Relaxed structures from a DFT study of these cases:
- an O vacancy with 2 N in place of 2 O beside it near the interface of orthorhombic Hf0.5Zr0.5O2(100) on amorphous Al2O3
- an O vacancy near the interface of orthorhombic Hf0.5Zr0.5O2(100) on amorphous Al2O3

They can include metastable forms and reference structures, such as a clean host or a free molecule. Learned potentials proposed many of the starting structures, and made any amorphous part.

A periodic cell (Al54Hf25N2O178Zr25, charge +2), relaxed in r2SCAN:
284
Lattice="11.3069 0 0 0.0483 11.343 0 0 0 24.4208" pbc="T T T"
O 6.198 1.568 0.11
O 7.123 3.957 0.073
O 3.626 8.162 0.083
O 7.489 8.711 0.148
O 4.507 10.735 0.081
O 1.426 3.392 0.187
O 4.691 4.463 0.234
O 8.662 6.107 0.255
O 10.079 10.101 0.376
O 8.921 2.138 0.456
O 1.827 10.982 0.519
O 11.165 6.474 0.563
Zr 6.428 11.072 0.955
Zr 4.149 6.381 1.062
Zr 1.918 1.631 1.157
Zr 8.855 4.233 1.207
Zr 11.102 8.368 1.248
Hf 1.093 5.053 1.441
Hf 5.538 3.024 1.47
Hf 7.542 7.213 1.533
Hf 3.262 9.716 1.452
Hf 9.872 0.62 1.554
O 3.797 1.802 1.809
O 8.18 10.935 1.973
O 10.662 4.028 2.086
O 1.559 8.591 2.067
O 5.925 6.158 2.248
O 9.454 7.916 2.436
O 0.414 1.134 2.51
O 2.809 5.633 2.542
O 5.091 10.206 2.471
O 7.305 3.401 2.58
O 6.073 1.2 2.708
O 3.877 7.991 2.714
O 1.641 3.389 2.797
O 8.362 5.664 2.831
O 10.596 10.256 2.833
O 0.392 6.377 3.134
O 7.104 8.539 3.127
O 2.649 10.938 3.11
O 9.389 1.77 3.205
O 4.876 3.919 3.23
Zr 4.349 0.648 3.72
Zr 8.816 9.666 3.711
Zr 11.15 2.899 3.794
Zr 2.122 7.429 3.789
Zr 6.581 5.129 3.884
Hf 7.553 1.846 4.081
Hf 3.076 4.091 4.123
Hf 9.888 6.375 4.079
Hf 5.326 8.668 4.085
Hf 0.811 10.908 4.088
O 3.168 2.023 4.631
O 0.941 8.867 4.639
O 7.71 11.12 4.623
O 9.997 4.343 4.663
O 5.439 6.629 4.703
O 0.148 1.287 5.142
O 9.214 8.105 5.104
O 4.687 10.404 5.127
O 6.936 3.537 5.208
O 2.419 5.835 5.154
O 5.799 1.316 5.375
O 1.31 3.565 5.415
O 8.092 5.842 5.394
O 3.544 8.148 5.356
O 10.351 10.388 5.399
O 8.846 2.035 5.818
O 4.347 4.302 5.849
O 11.126 6.576 5.827
O 6.611 8.86 5.816
O 2.078 11.092 5.831
Zr 1.957 1.804 6.406
Zr 8.749 4.1 6.409
Zr 4.237 6.386 6.399
Zr 11.009 8.65 6.375
Zr 6.513 10.918 6.382
Hf 9.99 0.638 6.703
Hf 0.972 5.161 6.724
Hf 7.769 7.435 6.709
Hf 3.265 9.719 6.723
Hf 5.499 2.892 6.75
O 3.79 1.731 7.296
O 10.588 4.013 7.282
O 6.092 6.269 7.252
O 1.54 8.584 7.294
O 8.341 10.829 7.284
O 0.459 1.14 7.754
O 7.271 3.424 7.788
O 2.741 5.68 7.756
O 9.541 7.961 7.772
O 5.047 10.227 7.801
O 3.928 7.964 7.939
O 6.149 1.165 8.037
O 8.453 5.696 7.998
O 10.696 10.206 7.993
O 1.618 3.418 8.062
O 9.401 1.781 8.462
O 4.902 4.016 8.494
O 0.376 6.295 8.481
O 7.19 8.551 8.457
O 2.683 10.834 8.492
Zr 4.372 0.629 9.045
Zr 11.091 2.922 9.037
Zr 6.639 5.173 9.017
Zr 2.117 7.422 8.963
Zr 8.906 9.716 9.01
Hf 5.381 8.644 9.329
Hf 0.807 10.938 9.295
Hf 7.604 1.896 9.397
Hf 3.089 4.099 9.36
Hf 9.878 6.384 9.36
O 5.429 6.611 9.814
O 3.232 2.067 9.939
O 9.971 4.354 9.947
O 7.745 11.173 9.917
O 1.039 8.908 10.02
O 0.127 1.306 10.335
O 2.433 5.807 10.327
O 6.979 3.607 10.388
O 9.288 8.124 10.431
O 3.512 8.11 10.468
O 4.727 10.363 10.515
O 8.08 5.883 10.575
O 10.317 10.461 10.576
O 5.781 1.361 10.705
O 1.312 3.61 10.743
O 6.696 8.829 11.069
O 2.022 11.15 11.082
O 8.85 2.013 11.153
O 4.355 4.314 11.21
O 11.146 6.629 11.22
Zr 1.872 1.745 11.536
Zr 4.204 6.438 11.558
Zr 11.013 8.76 11.628
Zr 6.612 10.832 11.577
Zr 8.669 4.135 11.677
Hf 3.08 9.575 11.819
Hf 0.992 5.212 11.995
Hf 7.874 7.368 11.972
Hf 10.03 0.641 12.126
Hf 5.313 2.818 12.092
O 6.02 6.472 12.434
O 10.561 4.154 12.567
O 8.473 10.678 12.688
O 3.473 2.048 12.75
O 1.497 8.543 12.832
O 2.606 6.166 12.863
N 4.365 8.428 12.936
O 0.414 1.606 12.956
O 7.068 3.27 12.97
O 9.611 8.074 13.141
O 11.079 10.351 13.069
O 5.91 0.468 13.202
O 8.374 5.66 13.15
O 2.785 10.563 13.746
O 9.439 2.005 13.826
Al 11.016 2.991 13.848
O 1.475 3.937 13.806
O 7.244 8.362 13.802
Al 5.705 7.526 13.889
Al 8.654 9.501 14.073
Al 2.966 2.944 14.198
O 4.469 3.847 14.219
Al 2.181 7.258 14.247
Al 1.133 9.998 14.163
Al 7.913 2.654 14.352
O 0.366 6.342 14.446
N 4.008 8.138 14.443
Al 10.241 7.37 14.717
Al 7.752 5.629 14.796
Al 6.355 0.185 14.851
O 6.013 6.091 14.983
Al 3.835 9.911 14.999
Al 4.487 5.195 15.304
O 7.744 10.452 15.306
O 6.954 1.704 15.435
O 8.168 4.031 15.445
Al 1.022 4.915 15.41
O 1.377 8.499 15.37
O 10.004 9.062 15.387
O 10.921 3.744 15.493
O 2.744 5.797 15.477
O 2.298 2.2 15.552
O 0.743 11.038 15.622
O 8.941 6.624 15.659
O 4.972 11.105 15.716
Al 1.599 0.987 16.5
Al 9.538 3.779 16.588
O 3.13 9.868 16.6
Al 11.018 9.955 16.575
Al 2.087 8.596 17.029
Al 8.191 10.178 16.991
Al 7.341 1.897 17.136
O 4.458 4.939 17.064
O 9.089 2.194 17.267
O 1.121 5.148 17.252
O 9.782 10.829 17.447
Al 4.303 10.93 17.443
O 6.902 6.212 17.536
Al 8.739 6.753 17.51
O 7.918 8.517 17.522
Al 2.856 5.625 17.553
O 7.232 0.209 17.725
O 2.808 0.679 17.793
O 0.43 1.358 17.785
O 9.546 5.046 17.759
O 5.336 9.332 17.768
O 6.452 3.113 17.878
O 2.961 7.356 17.865
Al 6.311 7.88 17.886
O 0.69 9.241 17.894
Al 5.958 4.735 17.978
O 10.327 7.277 18.113
Al 10.078 1.083 18.307
Al 11.218 5.729 18.474
O 4.992 0.042 19.06
Al 1.641 1.072 19.157
Al 11.268 8.298 19.285
O 3.089 5.373 19.387
Al 6.97 0.078 19.464
O 0.996 6.87 19.475
O 5.596 7.627 19.531
Al 5.033 9.368 19.555
O 1.678 2.835 19.749
O 5.823 4.89 19.733
O 10.195 2.146 19.785
Al 2.73 7.198 19.811
O 8.844 0.19 19.914
O 8.166 6.614 19.87
O 3.297 9.064 19.903
O 10.793 4.766 19.967
O 0.523 11.166 19.983
O 9.822 8.862 20.222
O 6.812 1.593 20.331
O 4.438 2.77 20.314
O 8.085 3.694 20.334
Al 3.054 3.864 20.276
Al 4.43 1.015 20.44
Al 0.097 3.198 20.445
Al 9.083 5.095 20.387
Al 6.445 6.37 20.381
O 6.532 10.008 20.358
O 2.758 0.486 20.459
Al 6.24 3.325 20.543
Al 8.61 1.982 20.635
Al 2.067 10.197 20.736
Al 10.265 10.571 20.673
O 0.874 8.87 20.945
Al 8.951 7.665 21.292
O 3.031 7.13 21.76
O 4.999 0.248 21.948
O 9.247 5.959 21.894
O 2.53 4.271 21.962
O 0.231 2.743 22.148
O 6.343 6.226 22.104
O 7.735 8.664 22.089
Al 6.34 10.269 22.105
O 6.238 3.46 22.329
O 8.764 2.068 22.392
Al 0.294 8.116 22.43
O 2.782 10.082 22.405
O 10.316 10.599 22.411
O 0.473 6.357 22.486
O 5.288 8.861 22.503
Al 2.128 5.873 22.667
Al 3.588 8.533 22.774
Al 1.807 2.959 22.942
O 9.896 8.04 22.953
Al 3.651 0.113 23.117
Al 6.563 7.765 23.139
O 2.748 1.576 23.381
Al 10.202 2.462 23.436
Al 6.039 4.938 23.433
Al 8.842 9.593 23.443
O 7.45 10.877 23.365
Al 7.351 2.451 23.469
Al 10.121 5.989 23.472
O 0.836 8.957 23.84
Al 0.262 10.696 23.821
O 10.088 4.197 23.867
O 11.155 1.11 24.265
O 2.427 5.824 24.389
O 5.946 6.662 24.367

A periodic cell (Al54Hf25N2O178Zr25, charge -2), relaxed in r2SCAN:
284
Lattice="11.3069 0 0 0.0483 11.343 0 0 0 24.4208" pbc="T T T"
O 7.118 3.947 0.007
O 6.203 1.588 0.069
O 1.376 3.394 0.143
O 3.617 8.171 0.112
O 7.515 8.685 0.119
O 4.482 10.775 0.093
O 4.697 4.472 0.213
O 8.623 6.106 0.155
O 10.086 10.057 0.389
O 9.009 2.169 0.508
O 11.133 6.429 0.512
O 1.814 10.973 0.517
Zr 6.434 11.092 0.928
Zr 1.922 1.642 1.123
Zr 8.87 4.24 1.139
Zr 4.15 6.383 1.051
Zr 11.114 8.294 1.228
Hf 5.555 3.04 1.45
Hf 1.087 5.059 1.413
Hf 9.889 0.608 1.544
Hf 7.559 7.207 1.503
Hf 3.265 9.73 1.462
O 3.798 1.827 1.779
O 8.176 10.948 1.949
O 10.662 4.038 2.056
O 1.563 8.595 2.057
O 5.941 6.159 2.218
O 9.454 7.918 2.413
O 0.43 1.14 2.485
O 7.323 3.414 2.544
O 2.81 5.642 2.524
O 5.11 10.214 2.46
O 6.079 1.224 2.689
O 3.885 8.002 2.723
O 1.647 3.403 2.775
O 8.384 5.67 2.793
O 10.585 10.28 2.862
O 0.391 6.414 3.084
O 7.112 8.539 3.097
O 2.663 10.949 3.108
O 9.411 1.764 3.209
O 4.891 3.938 3.207
Zr 4.369 0.657 3.721
Zr 8.817 9.666 3.712
Zr 11.162 2.903 3.781
Zr 2.133 7.444 3.791
Zr 6.606 5.141 3.872
Hf 7.577 1.859 4.073
Hf 3.09 4.101 4.117
Hf 9.9 6.381 4.076
Hf 5.347 8.675 4.086
Hf 0.821 10.915 4.098
O 3.191 2.038 4.605
O 10.019 4.349 4.644
O 0.966 8.878 4.631
O 7.732 11.134 4.601
O 5.463 6.634 4.684
O 0.167 1.3 5.124
O 2.438 5.846 5.135
O 9.239 8.114 5.085
O 4.71 10.416 5.109
O 6.96 3.55 5.183
O 5.827 1.328 5.365
O 1.337 3.575 5.407
O 8.122 5.85 5.379
O 3.579 8.154 5.362
O 10.393 10.392 5.426
O 8.863 2.041 5.817
O 4.372 4.314 5.83
O 11.157 6.581 5.798
O 6.651 8.873 5.786
O 2.11 11.107 5.817
Zr 1.978 1.815 6.419
Zr 8.775 4.106 6.428
Zr 4.258 6.399 6.417
Zr 11.036 8.656 6.412
Zr 6.542 10.933 6.397
Hf 10.014 0.641 6.729
Hf 1.001 5.175 6.746
Hf 7.798 7.449 6.72
Hf 3.294 9.734 6.737
Hf 5.52 2.906 6.758
O 6.116 6.273 7.236
O 3.815 1.742 7.272
O 10.616 4.014 7.281
O 1.576 8.604 7.273
O 8.357 10.845 7.277
O 0.491 1.141 7.733
O 2.778 5.694 7.738
O 7.289 3.447 7.77
O 9.565 7.969 7.752
O 5.083 10.244 7.776
O 6.177 1.192 8.033
O 8.479 5.707 7.996
O 3.953 7.993 7.963
O 10.692 10.234 8.021
O 1.641 3.437 8.068
O 0.411 6.322 8.446
O 7.208 8.556 8.425
O 9.431 1.804 8.464
O 4.917 4.009 8.494
O 2.719 10.83 8.481
Zr 6.654 5.199 9.041
Zr 2.177 7.448 9.015
Zr 4.423 0.631 9.069
Zr 11.143 2.896 9.069
Zr 8.89 9.749 9.095
Hf 0.868 10.85 9.324
Hf 7.643 1.891 9.432
Hf 3.124 4.074 9.414
Hf 9.927 6.408 9.367
Hf 5.432 8.661 9.39
O 5.42 6.615 9.807
O 3.196 2.012 9.913
O 0.94 8.822 9.897
O 7.761 11.216 9.917
O 10.062 4.376 9.958
O 0.222 1.238 10.3
O 2.433 5.815 10.287
O 7.023 3.625 10.372
O 9.342 8.131 10.405
O 4.829 10.402 10.457
O 8.098 5.91 10.563
O 3.565 8.201 10.602
O 10.344 10.462 10.613
O 5.741 1.422 10.724
O 1.351 3.534 10.76
O 6.807 8.923 10.998
O 8.903 2.049 11.154
O 4.348 4.304 11.212
O 11.151 6.586 11.205
O 2.121 10.946 11.161
Zr 1.911 1.562 11.555
Zr 4.135 6.469 11.611
Zr 8.681 4.201 11.691
Zr 11.102 8.762 11.659
Zr 6.554 10.954 11.756
Hf 0.908 5.101 11.963
Hf 7.888 7.459 11.963
Hf 10.019 0.617 12.184
Hf 5.367 2.878 12.182
Hf 3.617 9.682 12.191
O 5.975 6.757 12.366
O 10.538 4.115 12.635
O 3.498 1.972 12.737
O 8.497 10.664 12.698
O 2.478 6 12.833
O 0.403 1.632 12.943
O 1.456 8.456 12.884
O 7.085 3.634 12.975
O 8.5 5.773 13.129
O 9.671 8.112 13.094
O 11.14 10.364 13.079
O 6.541 1.229 13.21
N 5.31 10.245 13.28
O 9.386 1.965 13.833
O 7.374 8.262 13.821
Al 10.948 2.952 13.946
Al 5.646 7.714 13.949
O 2.821 10.395 13.93
O 1.413 3.839 13.968
Al 2.005 7.152 14.134
Al 8.656 9.499 14.088
Al 7.721 2.495 14.221
Al 2.925 2.81 14.223
O 4.399 3.777 14.176
Al 1.165 9.86 14.192
O 0.279 6.325 14.459
Al 6.279 0.189 14.696
Al 7.69 5.538 14.682
Al 10.069 7.251 14.664
O 5.983 5.951 14.761
Al 4.178 9.936 15.059
Al 4.461 5.19 15.199
O 7.761 10.525 15.256
O 8.058 3.953 15.358
Al 0.945 4.919 15.425
O 2.722 5.824 15.404
O 1.583 8.402 15.358
O 9.994 8.945 15.389
O 6.906 1.673 15.525
O 2.363 1.848 15.467
N 4.932 8.317 15.486
O 10.785 3.831 15.584
O 0.674 10.894 15.615
O 8.867 6.479 15.719
O 5.042 11.308 15.869
Al 1.786 0.639 16.512
Al 9.308 3.914 16.612
Al 10.955 9.869 16.58
O 3.036 10.172 16.592
Al 5.978 8.088 16.947
O 4.413 4.862 16.954
Al 2.232 8.682 16.98
Al 8.13 10.255 16.954
Al 7.289 1.919 17.17
O 1.142 5.197 17.237
O 9.06 2.255 17.25
O 7.77 8.573 17.3
Al 2.901 5.678 17.457
O 6.599 6.408 17.451
O 9.762 10.821 17.451
Al 4.359 11.055 17.53
Al 8.483 6.831 17.609
O 0.515 1.224 17.718
O 7.283 0.246 17.811
O 3.04 7.395 17.825
O 0.689 9.142 17.833
O 2.897 0.8 17.941
Al 5.915 4.805 17.898
O 5.263 9.414 17.912
O 6.435 3.158 17.956
O 8.932 5.018 17.961
Al 10.138 1.144 18.113
O 10.276 7.11 18.25
Al 0.171 5.82 18.588
O 5.062 0.221 19.092
Al 1.648 1.089 19.175
O 3.083 5.34 19.295
Al 11.312 8.299 19.299
Al 6.898 0.056 19.518
O 1.159 6.955 19.516
Al 4.963 9.232 19.601
O 10.161 2.035 19.713
O 1.627 2.84 19.737
O 5.822 4.92 19.668
O 7.946 6.778 19.725
O 10.799 4.69 19.759
Al 3.018 7.234 19.76
Al 8.996 5.113 19.926
O 4.95 7.484 19.875
O 3.182 9.202 19.859
O 0.518 11.176 20.015
O 8.713 0.105 20.142
O 9.808 8.874 20.145
Al 3.019 3.868 20.221
O 4.413 2.814 20.309
O 8.106 3.662 20.312
Al 6.264 6.45 20.316
O 6.781 1.6 20.391
Al 0.021 3.151 20.38
Al 6.251 3.347 20.416
O 6.412 9.945 20.374
Al 4.41 1.065 20.466
O 2.728 0.549 20.565
Al 8.576 1.926 20.628
Al 10.234 10.565 20.675
Al 2.018 10.236 20.763
O 0.802 8.917 20.979
Al 8.875 7.665 21.123
O 9.302 5.969 21.557
O 3.018 7.156 21.812
O 2.493 4.271 21.928
O 4.993 0.279 21.98
O 0.174 2.725 22.098
O 6.386 6.251 22.063
O 7.746 8.681 22.058
Al 6.313 10.277 22.11
O 6.181 3.518 22.246
O 8.712 2.051 22.406
O 0.456 6.323 22.444
Al 0.263 8.084 22.411
O 2.764 10.079 22.432
O 10.293 10.534 22.428
Al 2.117 5.876 22.641
O 5.286 8.883 22.579
Al 3.579 8.537 22.801
Al 1.755 2.953 22.89
O 9.866 7.956 22.92
Al 3.623 0.124 23.107
Al 6.581 7.765 23.11
Al 7.232 2.493 23.328
Al 10.047 5.982 23.277
O 2.717 1.591 23.382
Al 10.161 2.448 23.42
Al 6.036 4.972 23.381
Al 8.851 9.558 23.41
O 7.432 10.856 23.382
O 10.028 4.209 23.76
O 0.82 8.909 23.832
Al 0.251 10.653 23.822
O 11.146 1.076 24.218
O 5.924 6.668 24.329
O 2.424 5.823 24.37

A periodic cell (Al54Hf25N2O178Zr25, charge +4), relaxed in r2SCAN:
284
Lattice="11.3069 0 0 0.0483 11.343 0 0 0 24.4208" pbc="T T T"
O 6.202 1.567 0.107
O 7.119 3.961 0.083
O 3.639 8.167 0.097
O 7.493 8.719 0.141
O 4.516 10.732 0.086
O 1.424 3.409 0.195
O 4.691 4.467 0.234
O 8.656 6.119 0.234
O 10.088 10.113 0.366
O 8.929 2.146 0.451
O 1.838 10.992 0.524
O 11.159 6.483 0.554
Zr 6.431 11.068 0.961
Zr 4.149 6.376 1.064
Zr 1.915 1.645 1.161
Zr 8.857 4.241 1.193
Zr 11.101 8.377 1.243
Hf 1.081 5.059 1.44
Hf 9.871 0.619 1.545
Hf 5.534 3.016 1.461
Hf 7.541 7.213 1.524
Hf 3.258 9.712 1.457
O 3.797 1.79 1.817
O 8.186 10.926 1.978
O 10.654 4.021 2.092
O 1.555 8.58 2.072
O 5.923 6.163 2.251
O 9.452 7.905 2.429
O 0.409 1.117 2.508
O 2.804 5.616 2.542
O 5.089 10.187 2.472
O 7.303 3.386 2.579
O 6.073 1.18 2.699
O 3.867 7.974 2.726
O 1.634 3.369 2.79
O 8.357 5.654 2.821
O 10.601 10.23 2.819
O 0.385 6.357 3.139
O 7.102 8.527 3.13
O 2.644 10.915 3.118
O 9.384 1.749 3.21
O 4.874 3.907 3.229
Zr 4.347 0.619 3.709
Zr 8.82 9.643 3.7
Zr 11.145 2.873 3.782
Zr 2.115 7.398 3.785
Zr 6.579 5.104 3.868
Hf 7.546 1.818 4.065
Hf 3.068 4.059 4.11
Hf 9.878 6.348 4.07
Hf 5.324 8.625 4.08
Hf 0.806 10.874 4.074
O 3.155 1.991 4.628
O 0.937 8.834 4.649
O 7.706 11.09 4.629
O 9.987 4.313 4.672
O 5.436 6.588 4.72
O 0.135 1.246 5.136
O 2.404 5.793 5.149
O 9.205 8.069 5.102
O 4.676 10.358 5.117
O 6.928 3.504 5.207
O 5.78 1.279 5.357
O 1.289 3.524 5.406
O 8.077 5.809 5.398
O 3.543 8.089 5.379
O 10.333 10.347 5.386
O 8.83 1.996 5.828
O 11.107 6.536 5.832
O 6.605 8.816 5.826
O 2.067 11.047 5.829
O 4.335 4.26 5.853
Zr 1.936 1.754 6.378
Zr 8.74 4.057 6.39
Zr 4.217 6.327 6.4
Zr 10.994 8.604 6.363
Zr 6.496 10.872 6.356
Hf 9.971 0.585 6.681
Hf 5.495 2.844 6.724
Hf 0.952 5.115 6.704
Hf 7.748 7.391 6.703
Hf 3.239 9.659 6.706
O 3.775 1.702 7.286
O 10.563 3.961 7.307
O 6.072 6.226 7.281
O 1.527 8.511 7.294
O 8.315 10.779 7.3
O 0.43 1.084 7.747
O 2.717 5.608 7.74
O 7.263 3.366 7.799
O 9.513 7.911 7.779
O 5.029 10.154 7.776
O 6.146 1.106 8.012
O 1.581 3.34 8.041
O 8.441 5.635 8.006
O 3.887 7.905 8.014
O 10.667 10.15 7.977
O 9.385 1.709 8.484
O 4.897 3.945 8.497
O 0.36 6.24 8.478
O 7.162 8.485 8.498
O 2.659 10.781 8.461
Zr 4.362 0.549 8.977
Zr 11.062 2.848 9.029
Zr 6.636 5.098 8.994
Zr 2.082 7.362 8.981
Zr 8.869 9.681 9.003
Hf 0.791 10.861 9.247
Hf 3.063 3.959 9.289
Hf 9.862 6.348 9.331
Hf 5.353 8.565 9.348
Hf 7.586 1.823 9.386
O 5.398 6.503 9.845
O 3.184 1.945 9.91
O 0.961 8.819 9.944
O 9.995 4.323 9.991
O 7.703 11.108 9.964
O 0.132 1.212 10.344
O 2.419 5.673 10.271
O 6.965 3.535 10.419
O 9.268 8.072 10.441
O 4.703 10.301 10.433
O 8.046 5.838 10.598
O 10.281 10.417 10.575
O 5.75 1.284 10.674
O 1.303 3.494 10.747
O 3.518 8.005 10.678
O 6.666 8.792 11.119
O 2.01 10.98 11.059
O 8.856 1.998 11.16
O 4.338 4.149 11.21
O 11.165 6.587 11.185
Zr 1.884 1.61 11.508
Zr 4.162 6.139 11.479
Zr 11.016 8.742 11.592
Zr 6.546 10.808 11.634
Zr 8.663 4.106 11.675
Hf 0.938 5.131 11.896
Hf 3.194 9.605 11.89
Hf 7.888 7.364 11.953
Hf 10.034 0.624 12.112
Hf 5.415 2.662 12.106
O 5.818 6.66 12.484
O 10.575 4.168 12.647
O 3.483 1.996 12.738
O 8.415 10.689 12.712
O 2.519 6.128 12.803
O 1.483 8.521 12.828
O 0.432 1.614 12.949
O 7.096 3.314 13.005
N 5.041 9.654 13.035
O 9.628 8.04 13.101
O 11.029 10.322 13.068
O 5.975 0.771 13.206
O 8.267 5.669 13.173
N 4.469 8.672 13.551
O 2.644 10.695 13.642
O 9.468 1.992 13.827
Al 11.019 2.964 13.902
O 7.366 8.275 13.876
Al 5.857 7.499 14.006
O 1.507 3.824 14.051
Al 1.891 7.173 14.133
Al 8.683 9.521 14.073
Al 1.091 9.943 14.142
Al 2.978 2.825 14.21
Al 7.971 2.681 14.364
O 4.419 3.768 14.365
O 0.273 6.332 14.491
Al 10.117 7.332 14.709
Al 6.415 0.264 14.834
Al 7.721 5.609 14.852
O 5.927 6.091 15.045
Al 3.465 11.287 15.027
O 2.567 1.518 15.329
Al 4.39 5.175 15.346
O 1.55 8.505 15.283
O 7.702 10.425 15.309
O 2.76 5.981 15.355
O 10.022 9.026 15.358
O 7.105 1.708 15.462
O 8.194 4.042 15.479
Al 0.981 4.94 15.459
O 10.913 3.721 15.577
O 0.67 10.989 15.622
O 8.871 6.625 15.715
O 4.971 0.185 15.799
O 3.15 10.151 16.382
Al 1.516 0.852 16.607
Al 10.959 9.915 16.596
Al 9.522 3.794 16.674
Al 2.235 8.76 16.915
Al 8.14 10.216 17.015
O 4.353 4.969 17.098
Al 7.325 1.936 17.172
O 1.169 5.213 17.246
O 9.064 2.23 17.374
O 9.754 10.83 17.449
O 6.828 6.259 17.536
O 7.867 8.557 17.542
Al 4.352 11.011 17.476
Al 8.697 6.803 17.601
O 7.199 0.24 17.746
Al 2.849 5.772 17.657
O 0.395 1.407 17.804
O 6.39 3.169 17.819
O 9.545 5.102 17.805
O 3.04 7.504 17.815
O 0.776 9.281 17.821
O 5.274 9.399 17.754
O 2.775 0.717 17.873
Al 6.253 7.932 17.893
Al 5.891 4.779 17.987
O 10.338 7.355 18.073
Al 10.047 1.087 18.381
Al 11.229 5.805 18.468
O 4.983 0.091 19.109
Al 1.625 1.153 19.225
Al 11.314 8.371 19.244
O 3.111 5.493 19.442
O 1.039 6.94 19.406
Al 6.989 0.136 19.492
O 5.594 7.7 19.546
Al 5.043 9.447 19.584
O 1.693 2.926 19.741
O 5.819 4.938 19.738
O 10.235 2.208 19.824
O 8.185 6.665 19.801
O 8.885 0.253 19.877
Al 2.733 7.316 19.883
O 3.309 9.146 19.919
O 10.828 4.844 19.963
O 0.523 11.196 19.966
O 9.855 8.908 20.196
O 6.845 1.658 20.323
O 4.447 2.827 20.319
O 8.094 3.755 20.315
Al 3.079 3.945 20.294
Al 9.102 5.146 20.349
Al 6.457 6.423 20.372
O 6.563 10.057 20.362
O 2.735 0.568 20.526
Al 4.416 1.074 20.483
Al 0.121 3.282 20.473
Al 8.635 2.06 20.642
Al 6.251 3.379 20.559
Al 10.276 10.608 20.68
Al 2.076 10.256 20.764
O 0.911 8.893 20.925
Al 8.975 7.716 21.277
O 3.024 7.191 21.782
O 9.247 6.006 21.859
O 5.013 0.279 21.959
O 2.551 4.317 21.977
O 6.368 6.249 22.091
O 7.741 8.688 22.076
Al 6.354 10.294 22.117
O 0.264 2.785 22.158
O 6.255 3.482 22.335
O 8.78 2.099 22.392
Al 0.308 8.145 22.42
O 2.79 10.122 22.424
O 10.345 10.626 22.407
O 0.475 6.384 22.466
O 5.299 8.885 22.497
Al 2.13 5.914 22.682
Al 3.6 8.578 22.805
O 9.908 8.073 22.933
Al 1.839 2.995 22.957
Al 3.667 0.145 23.141
Al 6.572 7.779 23.134
O 2.775 1.612 23.404
Al 10.224 2.48 23.437
Al 6.05 4.956 23.437
Al 8.848 9.607 23.446
O 7.472 10.896 23.368
Al 7.366 2.457 23.48
Al 10.117 6.01 23.454
O 0.851 8.969 23.837
Al 0.282 10.713 23.826
O 10.087 4.218 23.855
O 11.169 1.125 24.265
O 2.42 5.843 24.399
O 5.944 6.669 24.357
